MGGAC predicts that Ru2Pd3Pt3 (C222) has a calculated electronic band gap of 0.00 eV.